Simulation summary

rhombohedral iron molybdenum oxide Fe3MoO6 (space group R3) by spin-polarised G0W0 from HSE06 (with PBEsol+U's spin-orbit coupling added) -> splitting between majority- and minority-spin CBMs (HSE06-based G0W0, SOC included) 0.00 eV, SOC-corrected G₀W₀ bandgap (HSE06 starting point) 1.67 eV, energy of the lowest unoccupied d state above the CBM (G0W0 on HSE06, with SOC) 0.00 eV
CuMn(CO3)2 (space group P21/c) by spin-polarised G0W0 from HSE06 (with r2SCAN+U's spin-orbit coupling added) -> splitting between majority- and minority-spin CBMs (HSE06-based G0W0, SOC included) 0.00 eV, SOC-corrected G₀W₀ bandgap (HSE06 starting point) 4.48 eV, energy of the lowest unoccupied d state above the CBM (G0W0 on HSE06, with SOC) 0.00 eV
rhombohedral LaCuO3 by spin-polarised G0W0 from HSE06 (with PBEsol+U's spin-orbit coupling added) -> splitting between majority- and minority-spin CBMs (HSE06-based G0W0, SOC included) 0.00 eV, SOC-corrected G₀W₀ bandgap (HSE06 starting point) 2.31 eV, energy of the lowest unoccupied d state above the CBM (G0W0 on HSE06, with SOC) 0.00 eV
Cu3InO6 (space group Cmmm) by spin-polarised G0W0 from HSE06 (with r2SCAN+U's spin-orbit coupling added) -> splitting between majority- and minority-spin CBMs (HSE06-based G0W0, SOC included) 0.00 eV, SOC-corrected G₀W₀ bandgap (HSE06 starting point) 2.16 eV, energy of the lowest unoccupied d state above the CBM (G0W0 on HSE06, with SOC) 0.00 eV
FeV(BO3)2 (space group P312) by spin-polarised G0W0 from HSE06 (with r2SCAN+U's spin-orbit coupling added) -> splitting between majority- and minority-spin CBMs (HSE06-based G0W0, SOC included) 1.70 eV, SOC-corrected G₀W₀ bandgap (HSE06 starting point) 3.28 eV, energy of the lowest unoccupied d state above the CBM (G0W0 on HSE06, with SOC) 0.00 eV
rhombohedral copper(III) oxide (Cu2O3) (space group R-3c) by spin-polarised G0W0 from HSE06 (with PBEsol+U's spin-orbit coupling added) -> splitting between majority- and minority-spin CBMs (HSE06-based G0W0, SOC included) 0.00 eV, SOC-corrected G₀W₀ bandgap (HSE06 starting point) 2.26 eV, energy of the lowest unoccupied d state above the CBM (G0W0 on HSE06, with SOC) 0.00 eV
rhombohedral magnesium tin vanadium oxide MgSn2VO6 (space group R-3) by spin-polarised G0W0 from HSE06 (with r2SCAN+U's spin-orbit coupling added) -> splitting between majority- and minority-spin CBMs (HSE06-based G0W0, SOC included) 0.00 eV, SOC-corrected G₀W₀ bandgap (HSE06 starting point) 1.64 eV, energy of the lowest unoccupied d state above the CBM (G0W0 on HSE06, with SOC) 4.05 eV
orthorhombic magnesium molybdenum oxide MgMo2O5 (space group Cmcm) by spin-polarised G0W0 from HSE06 (with r2SCAN+U's spin-orbit coupling added) -> splitting between majority- and minority-spin CBMs (HSE06-based G0W0, SOC included) 0.00 eV, SOC-corrected G₀W₀ bandgap (HSE06 starting point) 2.42 eV, energy of the lowest unoccupied d state above the CBM (G0W0 on HSE06, with SOC) 0.00 eV
Ba2SrY2Cu2PtO10 (space group C2/m) by spin-polarised G0W0 from HSE06 (with r2SCAN+U's spin-orbit coupling added) -> splitting between majority- and minority-spin CBMs (HSE06-based G0W0, SOC included) 0.00 eV, SOC-corrected G₀W₀ bandgap (HSE06 starting point) 4.28 eV, energy of the lowest unoccupied d state above the CBM (G0W0 on HSE06, with SOC) 0.00 eV